{"compound": "amorphous Ta2O5 with 4.7 OH per nm²", "system": "reaction [C6H5N]H* + HfCl4 → [C6H5N]HfCl3* + HCl at a full inhibitor layer of aniline (bound by aniline + OH* → C6H6N* + H2O; 3.9 per nm²), 1.27 nm² cell, gas at 10 Pa", "method": "transition-state theory on r2SCAN+rVV10", "remark": "not checked against measurements; one patch of a glass that a learned potential made; the slab has a lower form; with estimated vibrations", "log10 of the site-normalised net rate (s⁻¹) at 150 °C, parallel reactions not considered": -16.1, "log10 of the site-normalised net rate (s⁻¹) at 250 °C, parallel reactions not considered": -13.1, "log10 of the site-normalised net rate (s⁻¹) at 350 °C, parallel reactions not considered": -11.1}
{"compound": "amorphous SiO2 with 4.1 OH groups/nm²", "system": "surface O atom (bonded to Si, and to In of the adsorbate; 1.6 Å below the adsorbate-free surface's top heavy atom) beside the adsorbed product of the step O-H* + (O)2InMe* → (O)3In* + CH4 (earlier: InMe3 binds at O-H and loses Me as CH4, then the grafted group loses Me as CH4 to another O-H), at a coverage of 0.69/nm²", "method": "r2SCAN+rVV10", "remark": "one small patch, and a learned potential made the glass; the surface is metastable, as it has a lower form; the product may have lower forms", "r(O-Si) [Å]": 1.60, "oxygen–indium bond distance to the adsorbate [Å]": 2.01}
{"compound": "the aqueous equilibrium [TaO(OH)4(H2O)]⁻ + H4SiO4 ⇌ [TaO(H3SiO4)(OH)3(H2O)]⁻ + H2O", "system": "ligand, in any protonation state: silicate", "method": "ωB97M-V/SMD//B3LYP-D4 with no outer waters", "remark": "not checked against measurements, and ωB97M-V/SMD's mean absolute error on binding constants is 8.1 log units", "logarithm of the equilibrium constant (log_10 K) at 25 °C": 4.6, "standard molar Gibbs energy of reaction at 25 °C [kJ mol⁻¹]": -26.4}
{"compound": "the reaction W(N(CH3)2)2* → W(N(CH3)2)* + N(CH3)2* on Si-terminated tetragonal WSi2(112)", "method": "r2SCAN+rVV10//rev-vdW-DF2", "remark": "the same calculation in rev-vdW-DF2 missed its lab check", "transition-state energy relative to the adsorbed reactant [eV]": 0.50}
{"compound": "reaction Ru(Me-amd)2(CO)2* + H* → Ru(Me-amd)(CO)2* + HMe-amd* on Ru(0001) precovered with 10.1 H per nm²", "system": "1.59 nm² cell, HMe-amd: N,N'-dimethylacetamidine, Me-amd: N,N'-dimethylacetamidinate", "method": "r2SCAN+rVV10//rev-vdW-DF2", "remark": "the same calculation in rev-vdW-DF2 missed its lab check on clean surfaces' barriers; the search may have missed a lower arrangement of the layer; the barrier may be too low, as DFT didn't follow the whole path; DFT didn't follow the whole path", "activation barrier with respect to the separately adsorbed reactants [eV]": 0.91}
{"compound": "missing O atom with H added, near the boundary of amorphous SiO2 on amorphous InGaZnO4", "system": "0.7 Å into the a-InGaZnO4 from interface 2", "method": "HSE06", "remark": "one site in one model; a lower structure may be missing; the passivant doesn't stay bonded at the defect; includes a wider rearrangement of the stack; its depth differs with its charge; not checked against measurements", "passivation energy with respect to molecular H2 for EF at midgap of amorphous InGaZnO4 (exothermic < 0) [eV]": -1.78}
{"compound": "cubic Y2O3", "system": "oxygen monovacancy next to an oxygen monovacancy, charge -1, spin 1/2, about C2 symmetry, nucleus: O with 4 Y at 2.24 to 2.29 Å, 4.29 Å from the atom with the most spin, mean of 2 alike", "method": "HSE06", "Np↑ − Np↓ in the atom's PAW sphere [electrons]": 0.006}
{"compound": "m-phase ZrO2 (P21/c) containing aluminum at 6.25% and tantalum at 6.25% of all cations", "system": "in-plane lattice fixed to the polar phase's (001) plane at -2% biaxial strain, most stable orientation of this phase, one Zr28Al2Ta2O64 special quasirandom structure", "method": "LDA", "remark": "not checked against measurements", "smallest pseudocubic lattice constant [Å]": 4.877, "pseudocubic lattice parameter bpc, with apc ≤ bpc ≤ cpc [Å]": 5.103, "largest pseudocubic lattice parameter [Å]": 5.297}
{"compound": "an O vacancy with added NH near the interface of amorphous Al2O3 on amorphous InGaZnO4", "system": "1.5 Å into the amorphous InGaZnO4 from interface 1", "method": "HSE06", "remark": "one site in one model; one charge is only metastable; the glass itself may hold the carrier; this method missed its lab check", "+2/+1 trap level above the valence band edge of amorphous InGaZnO4 [eV]": 2.99}
{"compound": "gaseous (CH3)2CNC(CH3)NC(CH3)3", "method": "ωB97M-V//ωB97X-D3(BJ)", "remark": "not checked against measurements", "adiabatic ionization potential [eV]": 7.71}
{"compound": "TaSi2", "space_group": "P6222", "system": "migration of the tantalum vacancy, self-diffusion, chemical potentials bounded by the elemental phases or spontaneous vacancy formation, competing compounds not considered", "method": "PBEsol on r2SCAN geometries", "remark": "the same calculation in r2SCAN missed its lab check; diffusion in real samples may be far faster", "diffusion activation energy at the equilibrium vacancy concentration under Ta-rich conditions [eV]": 8.85, "diffusion activation energy at the equilibrium vacancy concentration under Si-rich conditions [eV]": 7.11}
{"compound": "interstitial La in PSG, P/Si = 0.125", "system": "EF at midgap", "method": "r2SCAN+rVV10 on r2SCAN geometries", "remark": "not checked against measurements; the glass is a bond-switching model", "equilibrium charge state [e]": 1}
{"compound": "diamond (C)", "system": "substitutional chlorine, Q = -2, S = 1/2, point group ~Cs", "method": "r2SCAN on HSE06 geometries", "total carbon spin population [electrons]": 0.81, "total chlorine spin population [electrons]": 0.19}
{"compound": "gaseous HfMe(OMe)3", "method": "PBE0-D3(BJ)", "Hf-C bond distance, center to ligand [Å]": 2.221, "Hf-O bond distance, center to ligand [Å]": 1.910, "intrinsic atomic orbital charge on the central Hf [e]": 1.54, "central-atom Hf charge from Bader charge analysis [e]": 2.57}
{"compound": "CH3F on β-Si3N4(0001) with surface coverages of 6.0 NH2/nm² and 6.0 NH/nm²", "system": "adsorbed as the whole molecule, 0.67 per square nanometre", "method": "HSE06-D3//r2SCAN+rVV10", "remark": "not checked against measurements", "E_ads (negative for stable adsorption) [eV]": -0.25}
{"compound": "fragmentation of surface-bound SiCl2N(C(CH3)(NCH(CH3)2))(CH(CH3)2) into the adsorbates N,N'-diisopropylacetamidinate and SiCl2 on the nickel/silicon-terminated (111) face of NiSi", "system": "iPr-amd: N,N'-diisopropylacetamidinate", "method": "RPBE//rev-vdW-DF2", "transition-state energy relative to the adsorbed reactant [eV]": 1.17}
{"compound": "Si-I", "system": "substitutional zinc next to a vacancy, charge -2, spin 1, about C3v symmetry, nucleus: Si with 4 Si at 2.36 to 2.37 Å, 3.98 Å from the atom with the most spin, mean of 6 alike", "method": "DD-PBE0 on HSE06 geometries", "net spin within the atom's Voronoi cell [electrons]": 0.029}
{"compound": "4H-SiC", "system": "arsenic substituting for silicon next to a carbon monovacancy, 4H polytype, charge +2, spin 1/2, on the hexagonal site of C and the hexagonal site of Si, about C3v symmetry, nucleus: C with 3 Si at 1.89 to 1.90 Å and 1 As at 1.95 Å, 1.95 Å from the atom with the most spin, mean of 3 alike", "method": "r2SCAN on HSE06 geometries", "net spin within the atom's Voronoi cell [electrons]": 0.049}
{"compound": "antipolar o-Hf0.5Zr0.5O2 (Pbca) containing 6.25% Gd and 3.12% Ce on a cation basis plus compensating V_O on 1.56% of the O sublattice", "system": "zero external stress, random alloy modelled by one Zr15Hf14Gd2CeO63 SQS", "method": "r2SCAN+rVV10", "remark": "not checked against measurements", "energy relative to the polar orthorhombic Pca2_1 phase [meV per formula unit]": -8.2}
{"compound": "bare RuAl (110) substrate", "system": "surface Ru atom (bonded to H, 6 Al and 4 Ru, and to C of the adsorbate; 0.1 Å above the adsorbate-free surface's top heavy atom) beside reacted SiMe3F (split into C2H6FSi (on Ru) and CH3 (on Ru)), at a coverage of 1.00/nm²", "method": "PBEsol ΔSCF on r2SCAN+rVV10 geometries", "remark": "its lab check passed, but had no case like this; other products may be lower", "Ru 3d5/2 binding energy shift relative to the substrate peak [eV]": 0.17}
{"compound": "[WO(C2O4)(OH)2(H2O)](aq)", "system": "distorted octahedral, singlet, ligand bound by 2 carboxyl O; ligand, in any protonation state: oxalate", "method": "B3LYP-D4/C-PCM with no outer waters", "O–H bond length for the most positively charged H [Å]": 0.972, "zero-point vibrational energy [kJ mol⁻¹]": 214.2, "tungsten coordination number (CN)": 6}
{"compound": "amorphous InGaZnO4 (a-InGaZnO4)", "system": "O atom (bonded to 3 In and 1 Ga at 1.91 to 2.33 Å), defect-free quenched configuration #6", "method": "HSE06 on r2SCAN geometries", "remark": "such values missed their lab check; a learned potential made the glass", "¹⁷O quadrupole coupling constant (C_Q) [MHz]": 2.52}
{"compound": "polar orthorhombic (Pca21) HfO2 with Sc on 3.12% of the cation sites and Nb on 3.12% of the cation sites", "system": "stress-free, one quasi-random Hf30ScNbO64 cell", "method": "r2SCAN+rVV10", "remark": "not checked against measurements", "bulk modulus (Voigt–Reuss–Hill average) [GPa]": 226, "G_VRH [GPa]": 120}
{"compound": "Ir(O)H → IrO + H (gas phase)", "method": "PBE0-D3(BJ)//ωB97X-D3(BJ)", "remark": "not checked against measurements; a ground state's spin is unsure", "bond dissociation energy (BDE) at 0 K [eV]": 3.00}